[r2SCAN+rVV10] Bi2Sr6NS in Fm-3m: ΔEf = -1.3 eV atom⁻¹
[DFT-r2SCAN] YRh3Sn2 in P6/mmm: ΔEf = -0.6 eV atom⁻¹
[r2SCAN+U] MnBaNa2F6 in R3: ΔEf = -3.3 eV atom⁻¹
[DFT-r2SCAN] MnAgS2 in C2/m: ΔEf = -0.6 eV atom⁻¹
[r2SCAN+U] CuBa2F6 in C2/m: ΔEf = -3.4 eV atom⁻¹
[DFT-r2SCAN] Pt2MnHf6 in Amm2: ΔEf = -0.5 eV atom⁻¹
[r2SCAN+rVV10] TiURbTe5 in Pmma: ΔEf = -1.0 eV atom⁻¹
[r2SCAN+rVV10] CePu2I6 in C2/m: ΔEf = -1.4 eV atom⁻¹
[DFT-r2SCAN] Zn3TlRb4F12 in Im-3m: ΔEf = -2.7 eV atom⁻¹
[DFT-r2SCAN] Ir3PaRb2O12 in R-3m: ΔEf = -1.6 eV atom⁻¹
[r2SCAN+rVV10] C15H15N3O5Zn in P-1: ΔEf = -0.3 eV atom⁻¹
[DFT-r2SCAN] Pt2Pd4La2B in I4/mmm: ΔEf = -0.9 eV atom⁻¹
[r2SCAN+rVV10] Ba2SiP4 in Pnma: ΔEf = -1.0 eV atom⁻¹
[r2SCAN+rVV10] Bi3Ba8AsBr4 in R-3m: ΔEf = -1.7 eV atom⁻¹
[DFT-r2SCAN] Al4GaIr5 in P4/mmm: ΔEf = -0.9 eV atom⁻¹
[r2SCAN+rVV10] C8H40N4O16P4 in P21/c: ΔEf = -0.9 eV atom⁻¹